With DD-PBE0 on HSE06 geometries, we obtain for F_O–Va_Si in alpha-quartz SiO2 (space group P3221, No. 154) (charge -2, spin 1/2, about C1 symmetry, nucleus: O with 1 Si at 1.60 Å, with the most spin) (remark: HSE06, which gave the structure, may spread the hole too far) a ¹⁷O A_iso of -87.4 MHz, a ¹⁷O dipolar hyperfine coupling T (A∥ = a_iso + 2T) of -112 MHz, a ¹⁷O quadrupole coupling constant of -11.8 MHz and a N↑ − N↓ in the atom's Voronoi cell of 0.726 electrons.
With HSE06, we obtain for Va_O–Va_O in baddeleyite-type HfO2 (charge +1, spin 1/2, on the O site with 4 Hf at a mean 2.20 Å and the O site with 3 Hf at a mean 2.08 Å, about C1 symmetry, nucleus: O with 4 Hf at 2.16 to 2.27 Å, 6.05 Å from the atom with the most spin) a ¹⁷O A_iso of -8.79 MHz, a ¹⁷O dipolar hyperfine coupling T (A∥ = a_iso + 2T) of -1.21 MHz, a ¹⁷O quadrupole coupling constant of -0.97 MHz, a η of 0.50, a N↑ − N↓ in the atom's Voronoi cell of 0.007 electrons and a s-orbital spin population in the atom's PAW sphere of 0.001 electrons.